Simulation summary

HSE06-D3(BJ)//r2SCAN+rVV10 run on hydroxylated α-cristobalite SiO2(101) (4.9 OH/nm², single silanols), etch step (*O)SiF3 + HF(g) + H2O(g) → *OH + H2O(g) + SiF4(g) (HF breaking the last Si-O back bond, with H2O as the proton's relay), simulation cell of 1.63 nm² finished: calculated initial thin-slab band gap including surface states = 7.75 eV, vacuum-referenced highest occupied eigenvalue of the slab prior to the step = -9.21 eV, E_LUMO (slab, before reaction, vs. vacuum) = -1.46 eV, calculated thin-slab E_gap incl. surface states after reaction and desorption of any volatile product = 7.63 eV, E_HOMO of the reacted slab (E_vac = 0, any gas product removed) = -9.02 eV, vacuum-referenced energy of the slab's lowest unoccupied state after reaction and desorption of any volatile product = -1.39 eV